DFT results

- Zr2AuC (space group No. 166): DFT (PBEsol) elastic constant C13 124.8 GPa, elastic constant C33 244.4 GPa, elastic constant C44 76.37 GPa, Drude plasma energy (mean over directions) 3.770 eV, Drude plasma energy (in the basal plane) 4.015 eV, Drude plasma energy (along c) 3.226 eV
- Y3N (space group R-3c): r2SCAN meta-GGA resistivity from phonons at 300 K (in the basal plane) 131.5 μΩ cm, resistivity from phonons at 300 K (along c) 50.36 μΩ cm, electron-phonon coupling constant λ 0.536, electrons' mean free path at 300 K 2.287 nm
- Pd3Cd (space group Pm-3m): HISS volume 16.0 Å³ per atom
- ordered CsBeBr2.5Cl0.5 (space group No. 8): PBEsol+D3(BJ) (remark: doubtful: it includes the strain energy of another functional's geometry) energy of mixing from CsBeCl3 and CsBeBr3 in the Cmc21 structure 1.485 meV/atom
- Cu3PTe4 (space group No. 215): PET-OMat-S (machine-learned potential) shear modulus (Hill average) 18.51 GPa, Young's modulus (Hill average) 49.89 GPa, elastic constant C11 72.36 GPa, elastic constant C12 45.70 GPa, elastic constant C44 23.06 GPa, Poisson's ratio (Hill average) 0.348
- HfZrIn (space group No. 129), (110) biaxial strain, ε_∥ = -3.6%, ε_⊥ = 0: PET-OMat-S (machine-learned potential) energy relative to the unstrained cell 48.20 meV/atom, mean in-plane stress, positive in tension -10.02 GPa
- ScPd2Ga (space group No. 123): HSE06 hybrid DFT bulk modulus 132 GPa
- CaMgAuAl (space group No. 36): r2SCAN meta-GGA electron-phonon coupling constant λ 0.305, electrons' mean free path at 300 K 10.48 nm
- Mg3ZnSe4 (space group P4/mmm): LAK formation energy -1.11 eV per atom
- La2Al3Si (space group No. 25): HSE06 hybrid DFT volume 24.1 Å³ per atom
- B7NP6 (space group No. 146): r2SCAN meta-GGA hole mass (harmonic mean over directions) 0.361 m_e
- ScZnCoGa (space group No. 216): r2SCAN meta-GGA (remark: without LO-TO splitting) highest zone-center phonon 278 cm⁻¹